DFT results

Formula, Symmetry, Theory, Result
In2KCsCl4, P2/m, r2SCAN+rVV10, "Cs 5p PDOS per atom integrated over occupied states 6.0; cesium 5p band centre (filled states only, valence band top at zero) -7.70 eV; K 3p PDOS per atom integrated over occupied states 6.0; potassium 3p band centre (filled states only, valence band top at zero) -13.18 eV; In 5s PDOS per atom integrated over occupied states 1.9; indium 5s band centre (filled states only, valence band top at zero) -2.45 eV"
InRhNi2Sc4, R-3m, r2SCAN, In 5s PDOS per atom integrated over occupied states 1.3; band center ε_5s − EF of occupied In states -6.20 eV; In 5p PDOS per atom integrated over occupied states 2.9; band center ε_5p − EF of occupied In states -2.36 eV
Sn2GaPd9, P4/mmm, r2SCAN, Pd 4d PDOS per atom integrated over occupied states 9.3; band center ε_4d − EF of occupied Pd states -2.65 eV; Ga 4s PDOS per atom integrated over occupied states 1.2; band center ε_4s − EF of occupied Ga states -6.23 eV; Ga 4p PDOS per atom integrated over occupied states 1.9; band center ε_4p − EF of occupied Ga states -3.76 eV
Nb4Mo2C3As3, C2/c, r2SCAN, As 4s PDOS per atom integrated over occupied states 1.5; band center ε_4s − EF of occupied As states -12.05 eV; As 4p PDOS per atom integrated over occupied states 3.5; band center ε_4p − EF of occupied As states -4.19 eV
In2CuPd4Sr, R-3m, r2SCAN, Pd 4d PDOS per atom integrated over occupied states 9.5; band center ε_4d − EF of occupied Pd states -2.98 eV; Cu 3d PDOS per atom integrated over occupied states 9.8; band center ε_3d − EF of occupied Cu states -2.36 eV; In 5s PDOS per atom integrated over occupied states 1.2; band center ε_5s − EF of occupied In states -6.05 eV
Zn3Ni12Hf, P4/mmm, r2SCAN, Hf 5d PDOS per atom integrated over occupied states 3.3; band center ε_5d − EF of occupied Hf states -3.15 eV; Ni 3d PDOS per atom integrated over occupied states 8.9; band center ε_3d − EF of occupied Ni states -1.90 eV; Zn 3d PDOS per atom integrated over occupied states 10; band center ε_3d − EF of occupied Zn states -7.21 eV
ZnMn3P4O14, P2_1/c, r2SCAN+U, "O 2p PDOS per atom integrated over occupied states 5.1; oxygen 2p band centre (filled states only, valence band top at zero) -4.22 eV"
In2TlK3Cl6, C2/m, r2SCAN+rVV10, "K 3p PDOS per atom integrated over occupied states 6.0; potassium 3p band centre (filled states only, valence band top at zero) -12.38 eV; Tl 6s PDOS per atom integrated over occupied states 1.9; thallium 6s band centre (filled states only, valence band top at zero) -3.57 eV; Tl 6p PDOS per atom integrated over occupied states 0.8; In 5s PDOS per atom integrated over occupied states 1.9"